DFT results

r2SCAN+rVV10 gives the NaCl-type tin selenide(111) surface (half a plane of Sn termination above Se) a surface energy σ of 0.41 J m-2.

r2SCAN with HSE06 band edges gives a Mg-on-Na substitution (Mg_Na) in Na₃SbO₃ (I-43m) (remark: further charges may be stable) an unpaired electron count at charge +1 of 0.00 and an unpaired electron count at charge 0 of 1.

HSE06 hybrid DFT gives N on O's site in Ca2GeO4 (Pnma) (site 4c at 0.41 0.25 0.26) an emission linewidth at 300 K for hole capture by the -1 charge state of 0.66 eV.

r2SCAN+U gives nickel tantalate (P4₂/mnm) a NN Ta–O separation of 1.97 Å and a NN Ni–O separation of 2.07 Å.

r2SCAN+rVV10 predicts that Na2Ir(OH)6 (P-1) has an atomic volume of 8.9 Å³/atom.

r2SCAN+rVV10 with HSE06 band edges predicts that a F-on-Te substitution (F_Te) in ordered GeTe₀.₅Se₀.₅ (Pm) (in the growth limit that most favours this defect) (remark: further charges may be stable) has an E_form at the VBM (q = +1) of 1.14 eV and an E_form at the VBM (q = -1) of 1.43 eV.

r2SCAN meta-GGA predicts that the Cu₂ZnSiSeS₃(110) surface (Cm) (half a plane of Zn termination above Se, from the bulk band edges) has an E_vac − E_VBM of 4.92 eV.

HSE06 hybrid DFT gives the (110) facet of manganese tin sulfide (Mn₂SnS₄) (Cmmm) (half a plane of MnSn termination above 2 S, from the bulk band edges) an E_vac − E_CBM of 4.79 eV.

r2SCAN meta-GGA gives the hexagonal perovskite Ba₃MgSb₂O₉(10-10) surface (half a plane of Ba₂Mg₂ termination above O, from the bulk band edges) an E_vac − E_CBM of 0.82 eV.

HSE06 hybrid DFT gives the orthorhombic antiperovskite Ca₃GeO(121) surface (Pnma) (4 Ca termination above Ca, from the bulk band edges) (remark: The ionisation energy lies outside the usual range, so it may be wrong) an E_vac − E_CBM of 1.09 eV.

DD-RSH-CAM predicts that a Cl-on-O substitution (Cl_O) in Sr₄O(SeO₃)Se₂ (Pm) (1b site (0.67, 0.5, 0.33)) has a (1+/1−) level relative to the valence band maximum of 3.03 eV and a (1+/1−) level's depth below the conduction band minimum of 1.16 eV.

HSE06 hybrid DFT gives the kroehnkite Na₂Cu(SO₄)₂·2H₂O(010) surface (H termination above O, from the bulk band edges) an E_vac − E_VBM of 7.93 eV.